* diamond cubic silicon, Ga_Si-In_Si pair, charge -1, spin 1/2, about C3v symmetry, nucleus: Si with 4 Si at 2.35 to 2.36 Å, 7.94 Å from the atom with the most spin, mean of 3 alike: PBEsol on HSE06 geometries (remark: the isotropic part lacks core polarization) A_iso(²⁹Si) -8.77 MHz, ²⁹Si anisotropic hyperfine parameter b (with A∥ = a + 2b) -1.52 MHz
* alpha-quartz SiO2 (P3221), As on Si's site next to a vacancy of Si, charge 0, spin 1/2, about C1 symmetry, nucleus: Si with 4 O at 1.60 to 1.61 Å, 4.13 Å from the atom with the most spin: DD-PBE0 on HSE06 geometries (remark: the isotropic part lacks core polarization) A_iso(²⁹Si) -0.40 MHz, ²⁹Si anisotropic hyperfine parameter b (with A∥ = a + 2b) -0.24 MHz
* 4H-silicon carbide, point defect Cl_C, 4H polytype, charge +2, spin 1/2, on the hexagonal site of C, about Cs symmetry, nucleus: Si with 4 C at 1.89 to 1.91 Å and 1 Si at 2.63 Å, 2.63 Å from the atom with the most spin: DD-PBE0 on HSE06 geometries (remark: rough, as it's sensitive to the k-mesh; the isotropic part lacks core polarization) A_iso(²⁹Si) -1.15 MHz, ²⁹Si anisotropic hyperfine parameter b (with A∥ = a + 2b) -1.29 MHz
* Si₂N₂O (disilicon dinitride oxide) (Cmc2₁, #36), point defect O_N, charge -2, spin 1/2, about C1 symmetry, nucleus: Si with 2 O at 1.71 to 1.75 Å and 2 N at 1.75 to 1.81 Å, 2.83 Å from the atom with the most spin: DD-PBE0 on HSE06 geometries (remark: this charge is never the stable one; the isotropic part lacks core polarization) A_iso(²⁹Si) -327 MHz, ²⁹Si anisotropic hyperfine parameter b (with A∥ = a + 2b) -20.2 MHz
* β-Si3N4 (P63/m), Mn on Si's site, charge +1, spin 1, about Cs symmetry, nucleus: Si with 4 N at 1.72 to 1.76 Å, 3.09 Å from the atom with the most spin, mean of 2 alike: PBEsol on HSE06 geometries (remark: the isotropic part lacks core polarization) A_iso(²⁹Si) -8.98 MHz, ²⁹Si anisotropic hyperfine parameter b (with A∥ = a + 2b) -1.02 MHz
* zinc-blende Si₀.₅Ge₀.₅ (F4̄3m, #216), point defect Siᵢ, an ordered alloy, charge +1, spin 1/2, about C1 symmetry, nucleus: Si with 5 Ge at 2.37 to 2.69 Å, 4.88 Å from the atom with the most spin: DFT-HSE06 (remark: this charge is never the stable one; sensitive to the k-mesh; rough, as it's sensitive to the k-mesh; the isotropic part lacks core polarization) A_iso(²⁹Si) -20.8 MHz, ²⁹Si anisotropic hyperfine parameter b (with A∥ = a + 2b) -3.51 MHz